DFT results

| formula | space group | case | functional | result |
|---|---|---|---|---|
| TeO3 | Pnma | - | DFT (r2SCAN) | net magnetic moment μ 0.00 μB per atom |
| Ni2LaAs2 | Pnma | (1 1 3)-oriented surface, spin-paired calculation | DFT (r2SCAN) | surface energy σ 1.19 J/m2 |